DD-PBE0 on HSE06 geometries gives F on C's site next to vanadium (V, which isn't a vacancy) on Si's site in 4H-SiC (space group P63mc) (4H polytype, charge +3, spin 1/2, on the quasi-cubic site of C and the quasi-cubic site of Si, about C1 symmetry, nucleus: Si with 4 C at 1.85 to 1.95 Å and 1 V at 2.58 Å, 2.58 Å from the atom with the most spin) (remark: the isotropic part lacks core polarization) a ²⁹Si isotropic hyperfine coupling constant of -14.3 MHz and an A_dip(²⁹Si) (A∥ = A_iso + 2A_dip) of 0.47 MHz.